Relaxed structures from a DFT study of these cases:
- interstitial N in NbC (Fm-3m)
- a neutral C vacancy in NbC (Fm-3m)
- N trapped at a vacancy of C in NbC (Fm-3m)
- a neutral Nb vacancy in NbC (Fm-3m)
- N trapped at a vacancy of Nb in NbC (Fm-3m)
- N migration by the interstitial mechanism in NbC (Fm-3m)

They can include metastable forms, forms that only their symmetry keeps from distorting, and reference structures, such as a clean host or a free molecule. Many lattices were held, and may come from another functional. Learned potentials proposed many of the starting structures, and made any amorphous part.

A supercell (64 C, 1 N and 63 Nb atoms), relaxed in r2SCAN:
128
Lattice="0 9.015 9.015 9.015 0 9.015 9.015 9.015 0" pbc="T T T"
Nb 0.018 2.21 2.211
C 2.253 2.249 2.25
Nb 6.764 4.527 2.242
C 4.509 4.509 2.259
C 6.762 6.763 2.253
Nb 9.009 6.805 2.266
Nb 6.817 9.014 2.258
C 9.027 9.026 2.309
Nb 11.198 9.017 2.261
Nb 6.764 2.241 4.527
C 4.509 2.259 4.509
Nb 0.007 4.491 4.492
C 2.256 4.509 4.509
Nb 4.499 4.516 4.513
C 6.761 4.51 4.51
C 4.508 6.76 4.509
Nb 6.775 6.775 4.494
C 9.012 6.765 4.512
Nb 11.252 6.779 4.498
Nb 4.509 9.006 4.497
C 6.763 9.014 4.513
C 11.264 9.02 4.492
Nb 6.757 11.254 4.513
C 9.016 11.269 4.509
Nb 11.273 11.257 4.519
Nb 8.999 9.024 4.567
Nb 0.015 6.703 6.703
Nb 11.293 9.015 6.729
Nb 15.719 9.019 6.718
C 6.761 2.253 6.763
Nb 9.009 2.267 6.804
C 4.509 4.509 6.76
Nb 6.774 4.494 6.774
C 9.012 4.513 6.764
Nb 11.253 4.497 6.78
C 2.252 6.766 6.766
Nb 4.477 6.789 6.786
C 6.761 6.762 6.762
Nb 9.04 6.752 6.752
C 11.268 6.759 6.759
Nb 13.49 6.774 6.771
C 4.505 9.013 6.77
Nb 6.76 9.027 6.765
C 9.025 9.021 6.789
C 13.522 9.012 6.764
Nb 4.517 11.241 6.775
Nb 13.546 11.246 6.779
C 6.758 11.271 6.758
Nb 8.998 11.297 6.769
C 11.278 11.277 6.762
Nb 6.763 13.505 6.765
C 9.011 13.524 6.761
Nb 11.257 13.535 6.782
Nb 6.818 2.259 9.014
C 9.027 2.309 9.026
Nb 11.196 2.262 9.017
C 6.763 4.514 9.014
C 11.264 4.491 9.02
Nb 8.999 4.567 9.023
Nb 11.294 6.727 9.015
Nb 15.719 6.718 9.019
C 4.506 6.771 9.013
Nb 6.759 6.764 9.027
C 9.025 6.789 9.021
C 13.522 6.764 9.012
N 2.382 9.036 9.037
Nb 4.568 9.024 9.02
C 6.79 9.025 9.025
Nb 9.028 9.017 9.018
C 11.3 9.022 9.022
Nb 13.461 9.021 9.018
C 16.213 8.998 8.998
C 4.508 11.265 9.02
Nb 6.778 11.285 9.005
C 9.026 11.299 9.023
Nb 11.27 11.328 9.003
C 13.533 11.256 9.018
Nb 4.514 13.51 9.011
C 6.764 13.526 9.013
Nb 9.006 13.485 9.022
C 11.257 13.549 9.015
Nb 13.523 13.51 9.009
Nb 11.262 15.767 9.021
C 9.013 16.192 8.995
Nb 4.516 6.774 11.243
Nb 13.546 6.777 11.248
Nb 11.266 13.546 11.245
Nb 6.757 4.513 11.255
C 9.016 4.509 11.269
Nb 11.273 4.518 11.256
C 6.758 6.759 11.271
Nb 8.999 6.769 11.297
C 11.278 6.762 11.277
C 4.508 9.02 11.265
Nb 6.777 9.006 11.284
C 9.026 9.023 11.298
Nb 11.271 9.003 11.326
C 13.533 9.018 11.256
Nb 4.498 11.262 11.26
C 6.76 11.28 11.28
Nb 9.028 11.283 11.283
C 11.279 11.278 11.278
Nb 13.512 11.255 11.253
C 15.78 11.266 11.266
C 9.014 13.534 11.26
C 13.518 13.519 11.267
C 11.265 15.788 11.262
Nb 6.764 6.766 13.505
C 9.011 6.761 13.524
Nb 11.257 6.781 13.536
Nb 4.514 9.008 13.512
C 6.764 9.014 13.526
Nb 9.005 9.024 13.483
C 11.257 9.015 13.549
Nb 11.267 11.246 13.546
C 9.014 11.259 13.535
C 13.518 11.268 13.519
Nb 9.02 13.506 13.507
C 11.265 13.52 13.52
Nb 13.507 13.525 13.521
C 15.768 13.519 13.519
C 13.519 15.768 13.52
Nb 11.262 9.023 15.769
C 11.265 11.263 15.788
C 13.519 13.52 15.768
C 15.759 15.76 15.76
C 9.013 8.995 16.192
C 17.487 17.468 17.467
